Calculated properties

CoNi2RuSi8 (P4/mmm)
functional: DFT (PBEsol)
remark: doubtful: it includes the strain energy of another functional's geometry
enthalpy of mixing ΔH_mix from the Pm-3m end members Ni3RuSi8 and Co3RuSi8: -8.083 meV/atom